Calculated properties

orthorhombic-I ZrO2(010) in Pbca, 5.0 Å thin film; HSE; surface formation energy 1.59 J m⁻² [observed: ZrO2 (monoclinic, P21/c): mean surface energy 3.4 J/m² (surface enthalpy, anhydrous surface, averaged over facets, calorimetry on nanoparticles)]
BaNiGa2(001) in Cmcm, 14.1 Å thin film; GGA-PBEsol; surface formation energy 0.97 J m⁻²
Sc2Ru3In(100) in Cmmm, 4.4 Å thin film; PET-OMAD-S (machine-learned potential); surface formation energy 1.77 J m⁻²
scheelite-type KTcO4(001) in I41/a, 9.4 Å thin film; r²SCAN; surface formation energy 0.20 J m⁻²
Pt3In(0001) in P63/mmc, 9.2 Å thin film; r²SCAN; surface formation energy 1.45 J m⁻²
SrMg2In6(100) in Immm, 6.7 Å thin film; r²SCAN (remark: doubtful: the cells may differ in a second way, such as a distortion that only some of them made, so their differences needn't come from the stated change); surface formation energy 0.68 J m⁻²
LaIr4Ge6(001) in I-42m, 8.9 Å thin film; HSE (remark: doubtful: it includes the strain energy of another functional's geometry); surface formation energy 1.29 J m⁻²
La5NS4(110) in I4/mmm, 5.7 Å thin film; r²SCAN; surface formation energy 0.60 J m⁻²